Calculated properties

Formula	Symmetry	System	Functional	Remark	Result
Nb2Ti	I4/mmm, No. 139	Zr incorporated on the Ti sublattice, 1 of 9 replaced	HSE06	doubtful: the cell isn't fully relaxed	substitution energy -0.17 eV
Cu2MgP2O8	P1, No. 1	Sb incorporated on the P sublattice (site 2 of 2), 1 of 8 replaced	B3LYP	doubtful	computed maximum gap around the Fermi energy 3.504 eV
AlIn4PSb4	Imm2, No. 44	-	MACE-MPA-0 (machine-learned potential)	-	Voigt–Reuss–Hill shear modulus 19.70 GPa; VRH Young's modulus 51.61 GPa; Poisson's ratio (Voigt–Reuss–Hill average) 0.310; empirical-model Hv 2.975 GPa; longitudinal sound speed in the polycrystalline material 3.722 km s⁻¹; isotropic aggregate V_S 1.954 km s⁻¹
GaInO3 II	-	Pd incorporated on the In sublattice, 1 of 8 replaced	DD-r2SCANH	-	computed HOMO-LUMO gap 3.095 eV; cell spin magnetic moment 1 μB; maximum spin magnetic moment on a single atom 0.677 μB